Calculated properties

According to DD-PBE0 on HSE06 geometries, Ti on Si's site next to interstitial C in 4H-SiC (P63mc) (4H polytype, charge -1, spin 1/2, on the quasi-cubic site of Si, about Cs symmetry, nucleus: C with 4 Si at 1.83 to 1.90 Å, 2.61 Å from the atom with the most spin, mean of 2 alike) has an isotropic ¹³C hyperfine coupling constant of 22.7 MHz, a dipolar part of the ¹³C hyperfine interaction, (A∥ − A_iso)/2 of 2.28 MHz and an atomic spin population (Voronoi partitioning) of 0.024 electrons.
According to HSE06, Nb on Sn's site next to Zn on Sn's site in rutile SnO2 (P42/mnm) (charge 0, spin 1/2, about Cs symmetry, nucleus: Zn with 5 O at 2.00 to 2.27 Å, part of the defect, 2.27 Å from the atom with the most spin) (remark: the isotropic part lacks core polarization) has a zinc-67 hyperfine interaction along the principal axis of weakest coupling of -4.68 MHz, an intermediate-magnitude principal value of the ⁶⁷Zn hyperfine tensor of -5.04 MHz and a ⁶⁷Zn A-tensor principal value (largest by magnitude) of -5.42 MHz.
According to optB88-vdW//rev-vdW-DF2, the transfer of one oxygen atom from N2O* to the surface, leaving N2*, on Rh(111) initially covered with 1.9 EtCp groups/nm² (slab cell with a surface area of 1.57 nm²) (remark: the same calculation in rev-vdW-DF2 missed its lab check on clean surfaces' barriers; no saddle was found on the path) has a maximum energy along the proposed reaction path, relative to the adsorbed reactant of 0.00 eV, an energy at the proposed path's maximum minus that of the non-interacting adsorbed products of 2.26 eV and an E_max of the proposed path vs. gas-phase reactant of -0.94 eV.
At the harmonic transition-state theory on optB88-vdW//rev-vdW-DF2 level, CH2CHCH2* → CH2CHCH* + H* on N/Ti-terminated TiN(100) (remark: the same calculation in rev-vdW-DF2 missed its lab check on barriers) shows a lg(k_fwd/s⁻¹) at 200 °C of -6.9, a lg(k_fwd/s⁻¹) at 300 °C of -3.5, a lg(k_fwd/s⁻¹) at 400 °C of -1.1 and a log10 of the reverse reaction rate per site in s⁻¹ at unit coverages and 300 °C of 8.4.
At the rev-vdW-DF2 level, NH2 adsorbed on Mo(321) precovered with 1.2 PhEt per nm² (1.67 nm² cell, PhEt: ethylbenzene) shows a net adsorbate charge (Bader partitioning of the electron density) of -0.53 e, a ΔWF on adsorption of -0.16 eV and a maximum harmonic vibrational wavenumber of the adsorbate of 3420 cm⁻¹.
According to LAK on r2SCAN geometries, a Zn atom (bonded to 4 O; 2.66 Å from the defect) at interstitial H (charge -1; as a hydroxyl; nearest metals Ga at 2.5 Å, Zn at 2.6 Å, Zn at 2.7 Å, Zn at 2.8 Å and Ga at 2.8 Å) in amorphous Ga-Zn oxide (Ga:Zn = 1:2) (remark: such values missed their lab check; a learned potential made the glass; metals trap two of the electrons, and in HSE06 such forms are almost never as stable as charge +1) has a C_Q (e²qQ/h) of ⁶⁷Zn of 16.0 MHz.
At the HSE06 level, C on O's site with added H near the interface of amorphous HfO2 on amorphous InGaZnO4 (3.1 Å into the amorphous InGaZnO4 from interface 1) (remark: one site in one model; a metastable level; the glass itself may hold the carrier; the passivant doesn't stay bonded at the defect; includes a wider rearrangement of the stack; an unsure charge correction; its depth differs with its charge; this method missed its lab check) shows a (+6/+5) charge transition level above the VBM of amorphous InGaZnO4 of 0.66 eV.
At the r2SCAN+rVV10 level, single-layer CuGaP2Se6 with the CuInP2S6 structure (uniform polarization reversal at fixed lattice, starting with the dipole pointing up, s is the path length over all atoms) (remark: not checked against measurements) shows a vacuum-to-vacuum electrostatic potential step (top minus bottom, s = 0.26 Å) of 0.33 V, a vacuum-to-vacuum electrostatic potential step (top minus bottom, s = 0.52 Å) of 0.28 V, a vacuum-to-vacuum electrostatic potential step (top minus bottom, s = 0.77 Å) of 0.20 V, a vacuum-to-vacuum electrostatic potential step (top minus bottom, s = 1.02 Å) of 0.10 V and a vacuum-to-vacuum electrostatic potential step (top minus bottom, s = 1.29 Å) of 0.00 V.
At the PBEsol level, a lone gallium adatom on monolayer WS2 (remark: the same calculation in r2SCAN+rVV10 missed its lab check on metal adatoms) shows an energy change on adsorbing an isolated atom on the surface (negative if bound) of -1.148 eV.
At the HSE06-D3(BJ)//r2SCAN+rVV10 level, the reaction Hf* + pyridine(g) → Hf(py)* (py = pyridine) at a top Hf atom (originally bonded to 6 F; already out on the surface, 6.3 Å from its lattice site) on fluorinated monoclinic HfO2(-111), with 18.3 F per nm² (in a rebuilt form of the surface, 1.31 nm² cell) (remark: not checked against measurements; the surface has many rebuilt forms, and lower ones may exist; the surface is metastable, as it has a lower form) shows an energy change on ligand uptake of -1.75 eV.
According to r2SCAN, a substitutional aluminum impurity next to a monovacancy in cubic diamond (carbon) (total magnetic moment 0 μB for q = +1 and 1 μB for q = 0) (remark: such values missed their lab check) has a photoluminescence linewidth at 0 K for recombination of a valence-band hole with the defect in charge state 0 of 0.16 eV.
At the r2SCAN+rVV10 on r2SCAN geometries level, a single Mo interstitial in bond-switching amorphous SiO2 of ordinary density (averaged over the lowest-energy site in each cell) (remark: not checked against measurements; the glass is a bond-switching model; inside a band) shows a (3+/2+) thermodynamic transition level above the valence band edge of -0.07 eV.
According to r2SCAN, O on P's site at the P core of the 90° Shockley partial in InP (F-43m) (Burgers vector 1/6⟨112⟩, line along ⟨110⟩, glide plane (111), core structure: glide set, with the double-period reconstruction, one defect per 16.7 Å of line) (remark: this method missed its lab check in Si; includes the potential of a charged line, which depends on the cell) has a dislocation binding energy with the Fermi level at the middle of the band gap, positive if attractive, defect charge +1 in the bulk and -1 at the dislocation core of 1.25 eV and a dislocation binding energy of the defect with charge +1, positive if attractive of 0.62 eV.
According to PBEsol on r2SCAN geometries, iridium diffusion by exchange with a vacancy in titanium(IV) carbide (TiC) (Fm-3m) (Ti sublattice, paired with V_Ti, rich limits at the elemental references or the onset of spontaneous vacancy formation, other compounds not considered) (remark: the same calculation in r2SCAN missed its lab check; diffusion in real samples may be far faster) has an activation energy of diffusion with equilibrium vacancies, Ti-rich of 10.83 eV and an activation energy of diffusion with equilibrium vacancies, C-rich of 10.16 eV.
According to r2SCAN, a Zn atom (bonded to 5 O; 2.65 Å from the defect) at an O vacancy holding two H (charge +2; as one H on metal and a hydroxyl; the missing O was bonded to 4 Zn; nearest metals Zn at 1.9 Å, Zn at 1.9 Å, Zn at 2.0 Å, Zn at 2.0 Å and Ga at 3.6 Å) in amorphous multicomponent oxide with In, Ga and Zn cations in a mole ratio of 5:1:6 (remark: such values missed their lab check; a learned potential made the glass) has a C_Q (e²qQ/h) of ⁶⁷Zn of 15.1 MHz and an EFG asymmetry parameter η of 0.76.
According to rev-vdW-DF2, ZrI3 adsorbed on Al-terminated D023-ZrAl3(110) (remark: this method missed its lab check) has an E_ads (negative if bound) of -3.44 eV and a formation energy E_f with respect to solid zirconium and gaseous HI and H2 of -5.80 eV.
According to r2SCAN, an In atom (bonded to 6 O; 2.87 Å from the defect) at interstitial H (charge -1; as a hydroxyl; nearest metals Zn at 2.4 Å, Zn at 2.7 Å, Zn at 2.7 Å, In at 2.8 Å and In at 2.9 Å) in amorphous In-Zn-O with In:Zn = 2:1 (remark: not checked against measurements; a learned potential made the glass; it may ionize in a larger cell; metals trap two of the electrons, and in HSE06 such forms are almost never as stable as charge +1; includes a lasting rearrangement of the glass; without the cell's charged background, about 0.2 eV higher per unit of positive charge; with the core hole its sign may differ) has an initial-state In 1s core-level shift (CLS) from the mean In binding energy in the defect-free film of -0.21 eV and an initial-state chemical shift of the In 1s XPS binding energy from the same atom's defect-free value of -0.13 eV.
According to HSE06+rVV10 on r2SCAN+rVV10 geometries, single Sc atom on freestanding pristine monolayer 1T-HfSe2 (remark: the same calculation in r2SCAN+rVV10 missed its lab check; may not be converged) has a depth of the deepest binding site below the free-atom energy (positive if bound) of 3.56 eV and an energy at the top of the pass-through barrier, relative to the atom far from the sheet of -1.05 eV.
At the r2SCAN level, La migration by the vacancy mechanism in Ta2AlC (P63/mmc) (on Al's site, paired with a vacancy of Al) (remark: in the lowest pair an atom of Ta has filled the Al vacancy and left its own site empty) shows a μ(La) in the lowest-energy state of 0 μB, a relaxation volume in the lowest-energy state of 12.7 Å³, a d_min(La-C) in the lowest-energy configuration of 2.71 angstrom, a d_min(La-Ta) in the lowest-energy configuration of 2.80 angstrom and a d_min(La-Al) in the lowest-energy configuration of 2.98 angstrom.
At the HSE06 level, N on O's site next to N on O's site in hexagonal La2O3 (P-3m1) (charge +1, spin 1/2, on the O site with 6 La at a mean 2.73 Å and the O site with 4 La at a mean 2.39 Å, about Cs symmetry, nucleus: La with 2 N at 2.34 to 2.70 Å and 5 O at 2.35 to 3.01 Å, 2.7 Å from the atom with the most spin, mean of 2 alike) (remark: this charge is never the stable one; the isotropic part lacks core polarization) shows an A_iso(¹³⁹La) of -2.59 MHz and an anisotropic ¹³⁹La hyperfine coupling constant b (A∥ = a + 2b) of 4.71 MHz.
According to G0W0@ωB97X-D3(BJ)//ωB97X-D3(BJ), gaseous WOCl4(NHMe2) (name: tetrachloro(dimethylamine)oxotungsten) (remark: not checked against measurements) has an EB of occupied level 7 (numbered from the HOMO, degenerate levels grouped) of 12.9 eV, an EB of occupied level 8 (numbered from the HOMO, degenerate levels grouped) of 14.0 eV, an EB of occupied level 9 (numbered from the HOMO, degenerate levels grouped) of 14.1 eV, an EB of occupied level 10 (numbered from the HOMO, degenerate levels grouped) of 14.4 eV, an EB of occupied level 11 (numbered from the HOMO, degenerate levels grouped) of 14.5 eV and an EB of occupied level 12 (numbered from the HOMO, degenerate levels grouped) of 14.6 eV.
According to transition-state theory on r2SCAN+rVV10, the reaction Si-O + NH3 → Si-NH2 + H-O of one molecule with one Si-O bond in densified amorphous SiO2 (at one 1.62 Å bond picked as typical, with the attacked Si bonded to 4 O, and the leaving O to 2 Si at an angle of 125° to the bond) (remark: not checked against measurements; the glass is a bond-switching model; other bonds change too; includes the molecule's move from another atom, where it may react more easily; a higher saddle may lie on the way; no tunnelling or back reaction) has a common logarithm of the preexponential factor A in s⁻¹ (T = 25 °C, zero-point contribution included) of 15.5, a log10 of the rate constant in s⁻¹ from the pre-reaction complex at 400 °C of 2.6, a common logarithm of the preexponential factor A in s⁻¹ (T = 400 °C, zero-point contribution included) of 14.1, a log10 of the rate constant in s⁻¹ from the pre-reaction complex at 900 °C of 7.1 and a common logarithm of the preexponential factor A in s⁻¹ (T = 900 °C, zero-point contribution included) of 13.7.
At the binary-encounter-Bethe (BEB) theory on G0W0 levels//ωB97X-D3(BJ) level, gaseous Ga(NH2) (name: amidogallium) (remark: this method missed its lab check) shows a total electron-impact ionization cross section at the peak of 6.43 Å².
According to r2SCAN on HSE06 geometries, zinc-site potassium in wurtzite zinc monoxide (P63mc) (charge 0, spin 1/2, about Cs symmetry, nucleus: Zn with 4 O at 1.95 to 1.98 Å, 3.32 Å from the atom with the most spin) has a zinc-67 nuclear quadrupole coupling constant (NQCC) of -2.18 MHz and an atomic spin population (Voronoi partitioning) of 0.002 electrons.